Crystal & Symmetry & Method & Remark & Result \\
\hline
Pd₄B & R-3m, #166 & r2SCAN & - & ΔE_f -0.15 eV atom⁻¹ \\
IrPb₂ & Fm-3m, #225 & r2SCAN & - & C44 21.62 GPa; Voigt-Reuss-Hill Poisson ratio ν_VRH 0.371; v_L (polycrystal) 3.112 km s⁻¹; aggregate shear-wave velocity V_S 1.411 km s⁻¹; Debye temperature from elastic wave velocities 163.3 K \\
HfZr₂PdNi₃As₄ & Pm, #6 & SevenNet-l3i5 (machine-learned potential) & without LO-TO splitting & maximum zone-center phonon frequency (no LO-TO splitting) 251 cm^-1 \\
TiRuSi & P-62m, #189 & PBEsol & - & electronic density of states near the Fermi level (within about 0.2 eV) 0.647 states/eV per atom \\
TiZnMg₂ & P4/mmm, #123 & HSE06 & - & B_0 69 GPa \\
Ba₂ZnSeO₆ & Fm-3m, #225 & LDA & - & mean atomic volume 12.5 Å3/atom \\
Pt₅CoAl₄ & P4/mmm, #123 & BEEF-vdW & doubtful: it relaxed to a cell whose proportions differ from the given one's by over 8% & computed band gap 0.00 eV \\
WAg₁₂ & Im-3, #204 & PBEsol & - & D_calc 10.98 g cm⁻³; nearest-neighbor distance averaged over all atoms 2.767 angstrom; length of lattice vector a 7.647 angstrom; average of the 11 shortest interatomic distances from the Ag site 2.860 angstrom \\